diamond cubic silicon (space group Fd-3m, cubic), S at a substitutional site, charge +1, spin 1/2, about Td symmetry, nucleus: Si with 4 Si at 2.35 to 2.37 Å, 3.77 Å from the atom with the most spin, mean of 12 alike / DD-PBE0 on HSE06 geometries (remark: the isotropic part lacks core polarization) / isotropic hyperfine constant a(²⁹Si): -10.0 MHz / anisotropic part b of the silicon-29 hyperfine interaction (where A∥ = a + 2b): -0.62 MHz
4H-SiC (space group P63mc), interstitial Mo, 4H polytype, charge +3, spin 3/2, about C3v symmetry, nucleus: Si with 4 C at 1.76 to 2.06 Å and 1 Mo at 2.27 Å, 2.27 Å from the atom with the most spin, mean of 3 alike / DD-PBE0 on HSE06 geometries (remark: the ground state is unsure; the isotropic part lacks core polarization) / isotropic hyperfine constant a(²⁹Si): 11.1 MHz / anisotropic part b of the silicon-29 hyperfine interaction (where A∥ = a + 2b): 0.74 MHz